Computed values

formula, symmetry, system, theory, remark, surface formation energy [J m⁻²]
YIr2P2, P4/nmm, "(100) surface, 8.2 Å film", DFT-LDA, doubtful: it includes the strain energy of another functional's geometry, 1.59
NaRhF6, Fm-3m, "(001) surface, 4.2 Å film", SevenNet-l3i5 (machine-learned potential), -, 0.12
Co4CuSe8, "F-43m, #216", "(0 0 1)-oriented surface, 4.9 Å film", HSE, doubtful: it includes the strain energy of another functional's geometry, 0.71
SrMg2P2O8, P-3, "(10-11) surface, 11.8 Å film", GGA-PBEsol, -, 0.48
Pd2AsSe, P21/c, "(001) surface, 14.2 Å film", HSE, doubtful: it includes the strain energy of another functional's geometry, 0.70
ordered Hf0.5Ti0.5Ge2, "Amm2, #38", "(0 1 0)-oriented surface, 5.6 Å film", vdW-DF2, doubtful: it includes the strain energy of another functional's geometry, 1.09
Sc3Ir2Co, "P-3m1, #164", "(10-10)-oriented surface, 3.9 Å film", GGA-PBEsol, -, 1.88
CoPt4Ni4, "I4/mmm, #139", "(1 0 0)-oriented surface, 4.0 Å film", EAM (force field), -, 2.84
Ta2WCu, "P4/mmm, #123", "(1 1 0)-oriented surface, 9.2 Å film", GGA-PBEsol, -, 2.68
InAlSe2, I4/mcm, "(100) surface, 4.1 Å film", r²SCAN, -, 0.28
Sc5Pd4Zn, "P4/mmm, #123", "(1 0 1)-oriented surface, 9.6 Å film", HSE, doubtful: it includes the strain energy of another functional's geometry, 1.62
UCoGe, Pnma, "(010) surface, 6.5 Å film", r²SCAN, doubtful: it includes the strain energy of another functional's geometry, 1.44
Zr2GaN, "R3m, #160", "(11-20)-oriented surface, 6.4 Å film", HISS, doubtful: it includes the strain energy of another functional's geometry, 1.89
Sc2SbTe, "P4/mmm, #123", "(1 1 0)-oriented surface, 14.5 Å film", PET-OMAD-S (machine-learned potential), -, 0.53
Sc3Pd2Zn3, "P-62m, #189", "(10-10)-oriented surface, 6.0 Å film", GGA-PBEsol, -, 1.63
MgBiO3, "R-3, #148", "(11-20)-oriented surface, 11.1 Å film", MS0, doubtful: it includes the strain energy of another functional's geometry, 0.87
YPt4Ge, "Pmma, #51", "(0 0 1)-oriented surface, 6.8 Å film", HSE, doubtful: it includes the strain energy of another functional's geometry, 1.02
ordered In0.8Al0.2As0.4Sb0.6, "Imm2, #44", "(1 0 0)-oriented surface, 6.6 Å film", DFT-LDA, doubtful: it includes the strain energy of another functional's geometry, 0.64
SrZnSi, "P63/mmc, #194", "(11-20)-oriented surface, 6.4 Å film", GGA-PBEsol, -, 1.14
Cr8N, "P42/mnm, #136", "(1 0 0)-oriented surface, 8.2 Å film", SevenNet-l3i5 (machine-learned potential), -, 3.22
MgYPd4Sn2, "R-3m, #166", "(11-20)-oriented surface, 6.9 Å film", r²SCAN+D3(BJ)-ATM, doubtful: it includes the strain energy of another functional's geometry, 1.26
TiNbWAl, "F-43m, #216", "(1 1 0)-oriented surface, 6.7 Å film", DFT-LDA, doubtful: it includes the strain energy of another functional's geometry, 2.58
In2Ga3AsSb4, Imm2, "(100) surface, 8.7 Å film", HSE, doubtful: it includes the strain energy of another functional's geometry, 0.45
GaAlNAs, Pmn21, "(100) surface, 13.9 Å film", DFT-LDA, doubtful: it includes the strain energy of another functional's geometry, 0.79